DFT results

Task: estimate the r²SCAN+rVV10 result for wurtzite ZnO(0001) sandwiched between short-circuited Ru(0001) electrodes (8 cation planes thick, hcp Ru strained to fit the film, abrupt single-domain model) (remark: the same calculation in HSE06 missed its lab check; carriers spilled into the film in r2SCAN+rVV10, so barriers and fields reflect a pinned band edge, not the interface).
Answer: electron barrier (interface that the polarization points away from) -0.75 eV, electron barrier (interface that the polarization points toward) 0.32 eV, hole barrier (interface that the polarization points away from) 1.93 eV and hole barrier (interface that the polarization points toward) 0.87 eV

Q: What does r²SCAN+rVV10 give for a capacitor stack at 0 V (film: wurtzite AlN (0001), both electrodes: Zr-terminated ZrB2 (0001)) (8-cation-plane slab, ZrB2 in the AlB2 structure epitaxially strained to the slab, atomically abrupt contacts, no domain walls) (remark: the same calculation in HSE06 missed its lab check)?
A: The electron barrier (interface that the polarization points away from) is 0.69 eV, the electron barrier (interface that the polarization points toward) is 2.84 eV, the hole barrier (interface that the polarization points away from) is 4.29 eV and the hole barrier (interface that the polarization points toward) is 2.15 eV.

Task: estimate the LDA on r²SCAN+rVV10 geometries result for a shorted capacitor of wurtzite Al0.75Sc0.25N (0001) between Co(0001) electrodes (8 cation planes thick, ordered alloy with zigzag chains of the rarer cation, hcp Co strained to fit the film, abrupt single-domain model) (remark: the same calculation in HSE06 missed its lab check; an electrode reconstructed).
Answer: electron barrier (interface that the polarization points away from) 1.65 eV, electron barrier (interface that the polarization points toward) 1.90 eV, hole barrier (interface that the polarization points away from) 1.90 eV and hole barrier (interface that the polarization points toward) 1.65 eV

Q: What does HSE06 band edges on the r²SCAN+rVV10 line-up give for a short-circuited metal-insulator-metal stack (metal: W(110), insulator: wurtzite GaN(0001)) (8 cation planes thick, bcc W strained to fit the film, single domain) (remark: this method missed its lab check; an interface reacted; a band edge is near the Fermi level in r2SCAN+rVV10, so carriers may spill into the film; in GaN, electron barriers came out too high and hole barriers too low)?
A: The electron barrier (interface that the polarization points away from) is 0.66 eV, the electron barrier (interface that the polarization points toward) is 1.72 eV, the hole barrier (interface that the polarization points away from) is 2.58 eV and the hole barrier (interface that the polarization points toward) is 1.51 eV.

Task: estimate the spin-polarized r²SCAN+rVV10 on geometries relaxed without spin result for a shorted capacitor of wurtzite Al0.67Sc0.33N (0001) between Pt(111) electrodes (8 cation planes thick, ordered alloy with zigzag chains of the rarer cation, fcc Pt strained to fit the film, abrupt single-domain model, with Al in place of all the outermost cations at its top interface, polarized away from the top interface) (remark: the same calculation in HSE06 missed its lab check).
Answer: electron barrier (interface that the polarization points away from) 1.96 eV, electron barrier (interface that the polarization points toward) 2.18 eV, hole barrier (interface that the polarization points away from) 1.35 eV and hole barrier (interface that the polarization points toward) 1.14 eV

Task: estimate the r²SCAN+rVV10 result for a ferroelectric Pca2_1 Hf0.5Zr0.5O2(001) film sandwiched between Mo(110) electrodes under short-circuit conditions (monodomain layer 8 cation planes thick, ordered cation sublattice, abrupt junctions, bcc Mo strained to be commensurate with the layer, P measured from cubic fluorite, H-rich upper interface (1/2 extra per outermost cation), polarized away from it) (remark: the same calculation in HSE06 missed its lab check).
Answer: electron barrier (interface that the polarization points away from) 1.56 eV, electron barrier (interface that the polarization points toward) 1.41 eV, hole barrier (interface that the polarization points away from) 3.05 eV and hole barrier (interface that the polarization points toward) 3.19 eV

Task: estimate the LDA on r²SCAN+rVV10 geometries result for a shorted thin-film capacitor of wurtzite-structured Al0.67Sc0.33N(0001) with Ti-terminated TiN(111) as top and bottom electrodes (8 cation planes thick, ordered alloy with zigzag chains of the rarer cation, at +1% biaxial strain, rock-salt TiN strained to fit the film, abrupt single-domain model) (remark: the same calculation in HSE06 missed its lab check).
Answer: electron barrier (interface that the polarization points away from) 0.42 eV, electron barrier (interface that the polarization points toward) 1.33 eV, hole barrier (interface that the polarization points away from) 2.34 eV and hole barrier (interface that the polarization points toward) 1.44 eV

Q: What does PBEsol on r²SCAN+rVV10 geometries give for a shorted capacitor of tetragonal (P4mm) PbTiO3 (001) between RuO2-ended SrRuO3(001) electrodes (17 cation planes thick, ending in PbO, cubic perovskite SrRuO3 strained to fit the film, abrupt single-domain model, with Sr in place of all the outermost cations at its top interface, polarized toward the top interface) (remark: the same calculation in HSE06 missed its lab check; carriers spilled into the film in r2SCAN+rVV10, so barriers and fields reflect a pinned band edge, not the interface)?
A: The electron barrier (interface that the polarization points away from) is 0.89 eV, the electron barrier (interface that the polarization points toward) is -0.32 eV, the hole barrier (interface that the polarization points away from) is 0.71 eV and the hole barrier (interface that the polarization points toward) is 1.92 eV.

Q: What does HSE06 band edges on the r²SCAN+rVV10 line-up give for a shorted capacitor of polar (Pca21) Hf0.5Zr0.5O2 (001) between Si-ended CoSi2(001) electrodes (8 cation planes thick, ordered alloy, fluorite-type CoSi2 strained to fit the film, abrupt single-domain model, polarization counted from cubic fluorite, with 1 O removed for each outermost cation at its top interface, polarized away from the top interface) (remark: this method missed its lab check; the electrode is strained by up to 5.1%)?
A: The electron barrier (interface that the polarization points away from) is 1.96 eV, the electron barrier (interface that the polarization points toward) is 1.95 eV, the hole barrier (interface that the polarization points away from) is 3.81 eV and the hole barrier (interface that the polarization points toward) is 3.81 eV.

Q: What does PBEsol on r²SCAN+rVV10 geometries give for a shorted capacitor of tetragonal (P4mm) BaTiO3 (001) between Rh-ended RhAl(001) electrodes (16 cation planes thick, ending in TiO2 below and BaO above, CsCl-type RhAl strained to fit the film, abrupt single-domain model, polarized toward the top interface, reached by spontaneous reversal from the opposite polarity) (remark: the same calculation in HSE06 missed its lab check; the electrode is strained by up to 5.7%; a band edge may be pinned at the Fermi level)?
A: The electron barrier (interface that the polarization points away from) is 0.22 eV, the electron barrier (interface that the polarization points toward) is 0.40 eV, the hole barrier (interface that the polarization points away from) is 1.61 eV and the hole barrier (interface that the polarization points toward) is 1.43 eV.

Q: What does r²SCAN+rVV10 give for a shorted capacitor of wurtzite Al0.67Sc0.33N (0001) between Cu(111) electrodes (8 cation planes thick, ordered alloy with zigzag chains of the rarer cation, fcc Cu strained to fit the film, abrupt single-domain model) (remark: the same calculation in HSE06 missed its lab check)?
A: The electron barrier (interface that the polarization points away from) is 1.67 eV, the electron barrier (interface that the polarization points toward) is 1.39 eV, the hole barrier (interface that the polarization points away from) is 1.57 eV and the hole barrier (interface that the polarization points toward) is 1.85 eV.

Task: estimate the LDA on r²SCAN+rVV10 geometries result for the Pt(001)/P4mm-PbTiO3(001)/Pt(001) junction in short circuit (t_FE = 17 cation layers, TiO2-terminated, film strain ε_xx = ε_yy = -3%, FCC Pt strained to the FE lattice, sharp interfaces, single domain) (remark: the same calculation in HSE06 missed its lab check).
Answer: electron barrier (interface that the polarization points away from) 1.07 eV, electron barrier (interface that the polarization points toward) 1.31 eV, hole barrier (interface that the polarization points away from) 0.63 eV and hole barrier (interface that the polarization points toward) 0.39 eV